With r²SCAN+rVV10, we obtain for the reaction [C4H10O3P]* + Ru(chd)(CO)3 → [C4H10O3P]Ru(chd)(CO)2* + CO (Ru(chd)(CO)3 = tricarbonyl(1,3-cyclohexadiene)ruthenium) at a full inhibitor layer of butylphosphonic acid (bound by BuPO3H2 + OH* → PC4H10O3* + H2O; 3.4 per nm²) on a-SiO2 with a surface OH coverage of 4.1 per nm² (A = 1.45 nm² per cell) (remark: not checked against measurements; from a constrained structure, not a true saddle; one patch of a glass that a learned potential made; the slab has a lower form) a transition-state energy (relative to the separated reactants) of 1.04 eV and an activation barrier (from the adsorbed state) of 1.80 eV. With ωB97M-V//r²SCAN+rVV10, we obtain for the reaction N-H* + Ru(EtCp)2 → N-Ru(EtCp)* + EtCpH (Ru(EtCp)2 = bis(ethylcyclopentadienyl)ruthenium) at a full inhibitor layer of acetic acid (bound by AcOH + NH2* → C2H3O2* + NH3; 4.3 per nm²) on amorphous Si3N4 with 4.3×10¹⁴ cm⁻² NH2 and 4.3×10¹⁴ cm⁻² NH (A = 1.16 nm² per cell) (remark: not checked against measurements; a spectator ligand has slipped on or left its metal; its edge-sharing tetrahedra may be unusually reactive; one patch of a glass that a learned potential made; the slab has a lower form) a transition-state energy (relative to the separated reactants) of 2.48 eV, an activation barrier (from the adsorbed state) of 3.48 eV and a shift of the transition-state energy by the inhibitor (inhibited less uninhibited surface, each at its best site) of 0.50 eV. Calculations on the reaction RuCpEt(CO)2 → Ru(C5H5)Et(CO)* + CO* (RuCpEt(CO)2 = dicarbonyl(cyclopentadienyl)(ethyl)ruthenium) at a full inhibitor layer of butanethiol (bound by BuSH → C4H9S* + ½ H2; 5.7 per nm²) on bare Ru(0001) (1.57 nm² cell) with r²SCAN+rVV10 (remark: not checked against measurements; a structure isn't fully relaxed; a surface atom is drawn up, over an unknown barrier; from a constrained structure, not a true saddle; the inhibitors move aside, over an unknown barrier) yield a transition-state energy (relative to the separated reactants) of 5.02 eV, an activation barrier (from the adsorbed state) of 5.43 eV and a shift of the transition-state energy by the inhibitor (inhibited less uninhibited surface, each at its best site) of 8.19 eV.